First-principles data

Ir2Ni6GeSi3 (Pm) by DFT (PBEsol) => formation enthalpy -0.53 eV atom⁻¹
hexagonal InGaO3 (P63/mmc) by PW91 => formation enthalpy -1.73 eV atom⁻¹